Computed values

HSE06 predicts that O-deficient site (V_O) with added N close to the a-Al2O3/a-InGaZnO4 interface (distance from interface 2 into the amorphous InGaZnO4: 0.7 Å) (remark: one site in one model; this method missed its lab check) has an isotropic N-14 hyperfine coupling constant of the atom with the largest spin density, charge state 0 of 28.1 MHz. HSE06 predicts that O-deficient site (V_O) with added N close to the a-HfO2/a-InGa3Zn2O8 interface (distance from interface 1 into the amorphous HfO2: 2.0 Å) (remark: one site in one model; this method missed its lab check) has an isotropic N-14 hyperfine coupling constant of the atom with the largest spin density, charge state +4 of 41.6 MHz. HSE06 gives N in place of O with additional F near the interface of amorphous SiO2 atop amorphous InGaZnO4 in model 2 (distance from interface 1 into the amorphous InGaZnO4: 1.5 Å) (remark: one site in one model; this method missed its lab check) an isotropic N-14 hyperfine coupling constant of the atom with the largest spin density, charge state +1 of 22.6 MHz.